r2SCAN0 gives strontium calcium silver oxide (Sr₈Ca₇AgO₁₆) (space group C2/m, no. 12) a magnetic moment of 0.03 μB/atom.

DFT-HSE06 gives wadeite-type TiK₂Si₃O₉ a magnetic moment of 0.00 μB/atom.

DFT-r2SCAN gives Ba2Pd3PtTl2In2 (space group C2) a magnetic moment of 0.00 μB/atom.

DFT-HSE06 predicts that zinc palladium oxide (Zn₃₈PdO₄₀) (space group P3m1, no. 156) has a magnetic moment of 0.00 μB/atom.

DFT-r2SCAN predicts that lithium indium oxide (LiInO₂) (space group I4₁/amd, no. 141) has a magnetic moment of 0.00 μB/atom.

r2SCAN+rVV10 gives Cd2Ni(BF4)2F6 (space group P-3) a magnetic moment of 0.00 μB/atom.

r2SCAN+U gives K₂CuV₂O₈ (space group Pc, no. 7) a magnetic moment of 0.00 μB/atom.

r2SCAN+rVV10 predicts that W₈TaKSe₆S₁₂ (space group P6₃/mmc, no. 194) has a magnetic moment of 0.00 μB/atom.

DFT-r2SCAN predicts that the Mg-Ag-Ga compound Mg₆AgGa₃ (space group P2₁/m, no. 11) has a magnetic moment of 0.00 μB/atom.

DFT-r2SCAN predicts that the Co-Pt-Cu compound Co₂Pt₅Cu (space group I4/mmm, no. 139) has a magnetic moment of 0.69 μB/atom.

r2SCAN+rVV10 gives CsBa6Ru5O18 (space group P-3m1) (remark: the magnetic order is undecided) a magnetic moment of 0.00 μB/atom.

DFT-r2SCAN predicts that V₂ThSi₂N (space group P4/mmm, no. 123) has a magnetic moment of 0.00 μB/atom.

DFT-r2SCAN gives iron cobalt gallium antimonide (Fe₄Co₂GaSb₂) (space group Cmcm, no. 63) a magnetic moment of 1.64 μB/atom.

DFT-r2SCAN predicts that ZnBeSi₂As₄ (space group P222₁, no. 17) has a magnetic moment of 0.00 μB/atom.

DFT-r2SCAN predicts that lutetium scandium phosphide (LuSc₂P₃) (space group P-3m1, no. 164) has a magnetic moment of 0.00 μB/atom.

r2SCAN+rVV10 gives Zr₂PS₂ (space group R-3m, no. 166) a magnetic moment of 0.00 μB/atom.

DFT-r2SCAN predicts that the Hf-Nb-Al compound HfNbAl₂ (space group I4/mmm, no. 139) has a magnetic moment of 0.00 μB/atom.

DFT-r2SCAN gives BaIrSi (space group P4/nmm) (remark: the magnetic order is undecided) a magnetic moment of 0.11 μB/atom.

SCAN gives ZnAl2SnP4 (space group I-4) a magnetic moment of 0.00 μB/atom.

r2SCAN+rVV10 predicts that Pb₂RaTeSe₂ (space group P-3m1, no. 164) has a magnetic moment of 0.00 μB/atom.

DFT-r2SCAN predicts that AgPo (space group P63/mmc) has a magnetic moment of 0.00 μB/atom.

r2SCAN+rVV10 predicts that bismuth telluride (Bi₂Te₃) (space group Fddd, no. 70) has a magnetic moment of 0.00 μB/atom.

DFT-r2SCAN predicts that TiAlGaZnN₄ (space group Pc, no. 7) has a magnetic moment of 0.00 μB/atom.

DFT-r2SCAN gives Ba2GeSiN4 (space group Cmc21) a magnetic moment of 0.00 μB/atom.